First-principles data

BEEF-vdW predicts that KO3Ru (P21/c, no. 14) has a net magnetic moment μ of 0.20 μ_B/atom.

HSE06 gives a (010)-oriented surface of Al3Ni7 (C2/m, no. 12) (3.6-Å-thick slab) a calculated band-gap energy of 0.00 eV.

r²SCAN gives Na substituting for Sc (site 3 of 3) in monoclinic Sc2O3 (1 in 12) a substitution energy of 9.14 eV.

r2SCAN+SOC gives P_Te (site 1 of 2) in BSe3Te4Y8 (R-3m, no. 166) (on 1 of 8 sublattice sites) (remark: doubtful: it includes the strain energy of another functional's geometry) a substitution energy of 0.90 eV.

r²SCAN predicts that a (110)-oriented surface of Br4Cs5H (I4/mmm, no. 139) (10.7-Å-thick slab) has an ionization energy of 3.84 eV.

LDA gives a (100)-oriented surface of Hf2Te3 (P21/m, no. 11) (13.9-Å-thick slab) a work function of 4.52 eV.

PBEsol gives Ir2Si2Sr (I4/mmm, no. 139) a heat of formation of -0.90 eV atom⁻¹.

HSE06 predicts that Ac2MnO6Zn (C2/m, no. 12) has a calculated largest gap near E_F of 2.844 eV, a calculated highest occupied to lowest unoccupied eigenvalue gap of 2.844 eV and a maximum site-projected spin moment of 2.752 Bohr magnetons.

AM05 gives a (100)-oriented surface of ordered Rb0.5K0.5SbS2 (C2, no. 5) (11.4-Å-thick slab) a calculated band-gap energy of 1.68 eV.

DD-PBE0 gives delta-strontium metasilicate a calculated largest gap near E_F of 8.077 eV and a calculated highest occupied to lowest unoccupied eigenvalue gap of 8.077 eV.

PBEsol gives YScAgCu (P4mm) an electronic density of states near the Fermi level (within about 0.4 eV) of 0.847 states/eV per atom.

PBEsol gives a (110)-oriented surface of Co4Ga3Zn (P4/mmm, no. 123) (8.0-Å-thick slab) an electronic density of states near the Fermi level (within about 0.2 eV) of 1.012 states/eV per atom, a spin polarization around the Fermi energy of -45.43 % and a maximum site-projected spin moment of 0.717 Bohr magnetons.

vdW-DF predicts that neutral V_Zn (site 2 of 4) in LaMg4Zn8 (C2/m, no. 12) (periodic cell with 26 atoms) has an electronic density of states near the Fermi level (within about 0.4 eV) of 0.347 states/eV per atom.

PET-MAD-S 1.6 (machine-learned potential) gives a (110)-oriented surface of Ag3Au2Pd2 (C2/m, no. 12) (11.0-Å-thick slab) a specific surface energy of 1.34 J m⁻².

HSE06 gives AuNb2Ta3 (Cmmm, no. 65) a volume of 17.7 Å³/atom.

HISS predicts that a (100)-oriented surface of Ge3LaPt (P2/m, no. 10) (8.5-Å-thick slab) has an electronic density of states near the Fermi level (within about 0.2 eV) of 0.338 states/eV per atom.

HSE06 predicts that the (10-10) surface of ScAgSe2 (P-3m1) (13.4 Å film) has a specific surface energy of 0.52 J m⁻².

PBEsol predicts that a (100)-oriented surface of AlPd2Sr2 (Fdd2, no. 43) (10.2-Å-thick slab) has a work function of 2.98 eV.

r²SCAN predicts that neutral F_i in C2FSc4 (R-3m, no. 166) (periodic cell with 28 atoms) has a maximum host-atom displacement Δr_max of 1.155 Å.

PBEsol gives Hf2MoPtSi2 (Pmn21, no. 31) an electronic density of states near the Fermi level (within about 0.4 eV) of 0.560 states/eV per atom, a Hill shear modulus of 90.34 GPa, an E_VRH of 235.1 GPa, an isotropic Poisson ratio (VRH) of 0.301, a polycrystalline longitudinal sound velocity of 5.119 km/s and a polycrystalline shear wave velocity of 2.730 km/s.

HSE06 predicts that a (11-20)-oriented surface of O6RaSb2 (P-31m, no. 162) (8.0-Å-thick slab) has a mean nearest-neighbour distance of 2.015 Å, a separation of the film's two opposite outermost atomic planes of 7.525 Å and a shortest interatomic distance of 1.834 Å.

PBEsol predicts that Si substituting for Ga in InGaAl2P4 (Pmm2) (1 in 4) has a substitution energy of 1.27 eV.

LDA gives Na_Ge (site 2 of 2) in germanium(IV) nitride (Ge3N4) (P31c, no. 159) (on 1 of 12 sublattice sites) (remark: doubtful: it includes the strain energy of another functional's geometry) a substitution energy of 6.97 eV.

HISS predicts that the (101) surface of Mg5Pt3 (I4/mcm) (7.0 Å film) has a calculated band-gap energy of 0.00 eV.